First-principles data

LDA run on CuAg3Br4Cl4 [C2/m] (remark: doubtful) finished: volume = 22.6 Å³/atom
MACE-MPA-0 (machine-learned potential) run on CaFe2SiP [I4mm] finished: volume = 14.8 Å³/atom